Computed values

Compound & Space group & experiment & Method & Result \\
\hline
potassium tetrathionate & Cc & formation enthalpy = -1766 kJ/mol for K2S4O6 (monoclinic) & DFT (r2SCAN) & E_form -1.46 eV/atom \\
PuRu2SiC & Cmcm & - & DFT (r2SCAN) & EF-referenced center of mass of the occupied Si 3p partial DOS -3.67 eV; 2p-projected electron count per C site in the occupied bands 2.9; EF-referenced center of mass of the occupied C 2p partial DOS -4.25 eV \\
Ag3ZnGaAl & P2_1/m & - & DFT (r2SCAN) & bulk modulus K 96 GPa \\
CaZrAs & I4/mmm & - & DFT (r2SCAN) & perceptual lightness L* 66; a* value -2; b* value 6; chroma in the CIE L*a*b* colour space 7 \\